| Compound | Theory | Remark | Log10 of the backward rate constant in s⁻¹ (300 °C, per site at unit coverages) |
|---|---|---|---|
| dissociation of Ta(NH2)F5* into Ta(NH)F5* and H* on N-terminated ε-TaN(10-11) | harmonic transition-state theory on RPBE//rev-vdW-DF2 | the barrier may be far too high, as the path may not begin at the reactant's lowest pose; further bonds break past the saddle | -9.0 |